DFT results

At the RPBE//rev-vdW-DF2 level, breakdown of RhH(PF3)4* into RhH(PF3)3* and PF3* on an Rh(111) surface carrying a preadsorbed H layer of 7.6 atoms per nm² (simulation cell of 1.57 nm² in the surface plane) (remark: the reactant is unbound in this method, so this means little) shows an activation barrier from the adsorbed reactant of 0.00 eV.

At the RPBE//rev-vdW-DF2 level, *NH3 → *NH2 + *H on Mo(110) predosed with iodine to 6.2 atoms nm⁻² (simulation cell of 1.12 nm² in the surface plane) shows an activation barrier from the adsorbed reactant of 1.12 eV, a reverse activation barrier from the separately adsorbed products of 1.53 eV and an energy of the transition state less that on the clean surface, both relative to the gas of 0.67 eV.